Computed values

When a Ga atom (bonded to 5 O; 3.81 Å from the defect) at interstitial H (charge -1; as a hydroxyl; nearest metals Ga at 2.4 Å, Ga at 2.4 Å, Zn at 2.9 Å, Ga at 2.9 Å and Ga at 3.3 Å) in amorphous Ga-Zn oxide (Ga:Zn = 5:1) is calculated with r²SCAN (remark: such values missed their lab check; a learned potential made the glass; metals trap two of the electrons, and in HSE06 such forms are almost never as stable as charge +1), the ⁷¹Ga quadrupolar coupling constant C_Q is 17.2 MHz and the asymmetry ηQ of the quadrupole coupling tensor is 0.63.

We ran rev-vdW-DF2 on the (110) surface of CuAl2 (I4/mcm) (outer planes as cut: Cu2/Al/Al2/Al at depths of 0.0/0.8/2.1/3.5 Å, axes: 6.0 × 6.0 × 4.9 Å) (remark: not checked against measurements) and found that its surface energy (at mid-range chemical potentials) is 2.00 J m-2, its surface energy (Al-poor limit) is 1.96 J m-2 and its surface energy (Al-rich limit) is 2.04 J m-2.

When one impact of a neutral 25 eV Ar atom on restructured a-Si₃N₄ with NH₂ and NH (incident along the normal, on a line that passes 1.32 Å from N 3.1 Å below the top and 1.86 Å from N 2.8 Å below the top, slab at 0 K) is calculated with r2SCAN molecular dynamics (remark: one trajectory, not a mean; a learned potential made the glass), the maximum H recoil energy in the slab is 0.76 eV.

When sigma-5 (210)[001] symmetric tilt grain boundary in fcc Cu with Au impurity (solute coverage of one atom per 0.86 nm²) is calculated with GGA-PBEsol (remark: only its sign in r2SCAN was checked against measurements), the Rice-Wang ΔW_sep per solute, most favorable free-surface site on either side of the fracture (< 0 embrittling) is 0.01 eV.

When the point defect Oᵢ in Mo₃Al (Pm3̄n) is calculated with r²SCAN, the Ω_rel (supercell size: 216 sites) is 11.2 Å^3 and the minimum interatomic distance between the defect atom and Al is 1.73 Å.

When the reaction CH3CH2CH2C* → CH3CH2CHC* + H* on Ir(211) is calculated with RPBE//rev-vdW-DF2, the Ea from the adsorbed reactant is 0.54 eV.

When the gas-phase reaction Ge(OMe)2 → Ge(OMe) + OMe is calculated with a collision-limit estimate on PBE0-D3(BJ) (remark: not checked against measurements), the maximum possible log10 k∞ at 200 °C, k∞ in s⁻¹ is -21.9, the maximum possible log10 k∞ at 300 °C, k∞ in s⁻¹ is -14.8 and the maximum possible log10 k∞ at 400 °C, k∞ in s⁻¹ is -9.9.

We ran HISS on one H substituting for O in amorphous In-Ga-Zn oxide (In:Ga:Zn = 1:2:1) (site-averaged) (remark: a learned potential made the glass; not checked against measurements) and found that its energy of reaction per H for incorporation of H from H₂ gas into the vacancy, q = 0 before and +1 after filling, EF at CBM (negative = exothermic) is -0.10 eV and its energy of reaction per H for incorporation of H from H₂ gas into the vacancy, q = +2 before and +1 after filling, EF at CBM (negative = exothermic) is -1.20 eV.

When SrPdTl₂ (Cmcm) (r²SCAN meta-GGA geometry, axes labelled b, c, a from longest to shortest) is calculated with LAK + Boltzmann transport with a constant relaxation time (remark: the same calculation in r2SCAN missed its lab check on Hall coefficients for a constant mean free path; a component's sign depends on the scattering that is assumed), the ordinary RH (B ∥ a, B → 0, 295 K) is -1.65 ×10⁻¹⁰ m³/C, the low-field Hall coefficient R0 for H ∥ b at T = 295 K is 0.717 ×10⁻¹⁰ m³/C, the weak-field ordinary Hall constant at 295 K for a c-axis field (positive if hole-like) is 0.274 ×10⁻¹⁰ m³/C and the low-field ordinary Hall constant at 295 K, averaged over field directions (positive if hole-like) is -0.218 ×10⁻¹⁰ m³/C.

When an adlayer of NH on Si-terminated TiSi(210) (axes b < c < a) (0.97 nm² cell) is calculated with r2SCAN+rVV10//rev-vdW-DF2 (remark: not checked against measurements; the surface itself rearranges), the integral formation energy per adsorbate at 14.4 nm⁻², NH₃(g)/H₂(g) references is -0.35 eV, the integral formation energy per adsorbate at 16.4 nm⁻², NH₃(g)/H₂(g) references is -0.25 eV and the integral formation energy per adsorbate at 18.5 nm⁻², NH₃(g)/H₂(g) references is -0.07 eV.

When the reaction O-H* + HfCp2Me2 → O-Hf(C5H5)2Me* + CH4 (HfCp2Me2 = bis(cyclopentadienyl)dimethylhafnium) at a full inhibitor layer of acetic acid (bound by AcOH + OH* → C2H3O2* + H2O; 3.4 per nm²) on amorphous SiO2 with 4.1 OH per nm² (1.45 nm² cell, gas at 10 Pa) is calculated with transition-state theory on ωB97M-V//r2SCAN+rVV10 (remark: not checked against measurements; a spectator ligand has slipped on or left its metal; one patch of a glass that a learned potential made; the slab has a lower form; with estimated vibrations), the log10 of the site-normalised net rate (s⁻¹) at 150 °C, parallel reactions not considered is -12.3, the log10 of the site-normalised net rate (s⁻¹) at 250 °C, parallel reactions not considered is -10.3 and the log10 of the site-normalised net rate (s⁻¹) at 350 °C, parallel reactions not considered is -8.9.

We ran PBE0-D3(BJ)//ωB97X-D3(BJ) on the gas-phase dissociative electron attachment e⁻ + Al(CH2Ph)Cl2 → AlCl2 + CH2Ph⁻ (remark: not checked against measurements) and found that its minimum energy thermochemically required for the reaction at 0 K is 2.05 eV.

We ran rev-vdW-DF2 on NH₃ on Ru(0001) with 9.8 preadsorbed NH per nm² (simulation cell of 1.02 nm² in the surface plane) (remark: the layer rearranges into a higher form than its reference, and a lower one may exist) and found that its shortest N–Ru bond length between adsorbate and surface is 2.21 Å and its adsorbate N–H bond length is 1.02 Å.

When one Ar atom in hydrogenated amorphous silicon carbonitride (SiCN:H) with 21% H (modelled as Si46N32C26H28) (at one cell's bottleneck, in a ring of 6 Si, 3 C and 3 N atoms, centred 1.29 Å from the nearest atom of the undisturbed glass, closest contact Ar to H 1.98 Å) is calculated with transition-state theory on r2SCAN+rVV10 (remark: not checked against measurements; the glass is a bond-switching model; uncertain by an order of magnitude or more; a real film may be far more permeable), the log10 of that cell's dilute-gas permeability in mol/(m s Pa) at 25 °C is -96.2, the log10 of that cell's dilute-gas permeability in mol/(m s Pa) at 200 °C is -65.9 and the log10 of that cell's dilute-gas permeability in mol/(m s Pa) at 400 °C is -50.6.

We ran rev-vdW-DF2 on the dissociation of adsorbed CH₂CHCO into adsorbed CH₂CCO and H on Rh(111) (remark: not checked against measurements) and found that its surface reaction energy ΔE, each adsorbate in its own cell is 0.21 eV.

We ran HSE on a vacancy of As next to interstitial H in zinc-blende AlAs (F-43m) (in its lowest form at each charge) (remark: not checked against measurements) and found that its lowest principal elastic dipole moment at charge 0 (positive sign: defect expands the lattice) is -13.4 eV, its median of the three elastic dipole tensor eigenvalues for the defect with charge 0 (positive when the crystal tends to expand) is -11.4 eV and its maximum eigenvalue of the elastic dipole tensor Pij for q = 0 (positive = expansive) is -0.1 eV.